DFT results

compound	symmetry	case	functional	mean outward shift of the defect site's first shell of neighbours [Å]	largest shift of a host atom [Å]
Sn3Ge6Si	Cm, no. 8	neutral vacant Sn site (site 3 of 3), supercell of 30 atoms	GGA-PBE	-0.494	0.524
Pt4GeSi	C2/m	neutral Pt-on-Si antisite, 24-atom cell	GGA-PBEsol	0.115	0.413
AgAuO	Cmme	neutral Au-on-Ag antisite, 24-atom cell	GGA-PBEsol	-0.086	0.232
Pb3Ti2SnO9	P4mm, no. 99	neutral vacant Ti site (site 2 of 2), supercell of 30 atoms	r2SCAN meta-GGA	0.128	0.356
MgCdGe2As4	I-4, no. 82	neutral vacant Cd site, supercell of 32 atoms	GGA-PBE	-0.295	0.330
TaNbC	P2/m, no. 10	neutral vacant Nb site, supercell of 24 atoms	DFT-LDA	0.061	0.085
Fe7Ni	Cmmm, no. 65	neutral Fe-on-Ni antisite, supercell of 32 atoms	GGA-PBEsol	-0.016	0.023
KNaLi2Se2	P4mm, no. 99	neutral K-on-Na antisite, supercell of 24 atoms	GGA-PBE	0.024	0.092
Ga2SeS	P-6m2, no. 187	neutral vacant Se site, supercell of 32 atoms	PBE+D3(BJ)	-0.250	0.261
ZrTiBr3Cl3	P31m, no. 157	neutral vacant Br site, supercell of 24 atoms	PBE+D3(BJ)	0.305	0.388
Na2Au	I4/mcm, no. 140	neutral vacant Au site, supercell of 24 atoms	GGA-PBEsol	0.005	0.067
Ti4Si3Ge	P2/m, no. 10	neutral Ge-on-Si antisite (site 3 of 3), supercell of 32 atoms	GGA-PBEsol	0.033	0.087
Ba2SrTi3O9	Amm2, no. 38	neutral vacant Ti site (site 1 of 3), supercell of 30 atoms	GGA-PBEsol	0.151	0.220
InAlNSb	R3m, no. 160	neutral Al-on-Sb antisite, supercell of 28 atoms	DFT-LDA	-0.163	0.643
Y2ScAlN4	P2/m, no. 10	neutral Al-on-Y antisite (site 1 of 2), supercell of 32 atoms	GGA-PBE	-0.144	0.204
Sc3AlN4	Pmmm, no. 47	neutral vacant Al site, +0.75% biaxial strain in the (100) plane (cubic {110}), 32-atom supercell	GGA-PBEsol	0.183	0.258
NbMoS4	R3m, no. 160	neutral vacant Nb site, supercell of 24 atoms	PBE+D3(BJ)	0.022	0.068
Pb2HfTiO6	P4mm, no. 99	neutral vacant O site (next to 2 Hf), supercell of 30 atoms	GGA-PBEsol	0.168	0.474
Cd2HgSeTe2	P3m1, no. 156	neutral Cd-on-Hg antisite, supercell of 24 atoms	GGA-PBEsol	-0.006	0.008
Ru5Pt	P-6m2, no. 187	neutral vacant Ru site (site 1 of 3), 24-atom supercell at +1.5% (0001) epitaxial strain	GGA-PBE	-0.029	0.076
InGaAlSb3	Imm2, no. 44	neutral Ga-on-In antisite, supercell of 30 atoms	GGA-PBEsol	-0.131	0.137
Li2AgAuO2	Fmmm, no. 69	neutral vacant Ag site, supercell of 36 atoms	GGA-PBEsol	0.098	0.142
SnPtSSe3	P3m1, no. 156	neutral Sn-on-S antisite, supercell of 24 atoms	PBE+D3(BJ)	0.037	0.101
TiHfCN	P4/mmm, no. 123	neutral vacant N site, supercell of 32 atoms	GGA-PBEsol	0.128	0.154
NbWSe2Te2	P3m1, no. 156	neutral Se-on-W antisite, supercell of 24 atoms	rev-vdW-DF2	0.171	0.248
Ga4Te2SeS	P3m1, no. 156	neutral S-on-Se antisite, supercell of 32 atoms	PBE+D3(BJ)	-0.043	0.043
TiTaWN3	P3m1, no. 156	neutral W-on-Ti antisite, supercell of 24 atoms	r2SCAN meta-GGA	-0.015	0.033
tetragonal PbTiO3	-	neutral vacant O site (next to 2 Ti), supercell of 30 atoms	GGA-PBEsol	0.123	0.175
Pb5CdS5Te	P1	neutral Pb vacancy (site 5 of 5), 24-atom cell	GGA-PBE	0.187	0.831
In3Ga4AlP8	Pm, no. 6	neutral Ga-on-In antisite (site 2 of 3), supercell of 32 atoms	GGA-PBE	-0.120	0.135
GaAl3As4	Amm2, no. 38	neutral Al-on-As antisite (next to 4 Al), supercell of 32 atoms	GGA-PBEsol	0.095	0.114
InGaAlN3	Cm	neutral In vacancy (site 1 of 2), 24-atom cell	GGA-PBE	0.102	0.159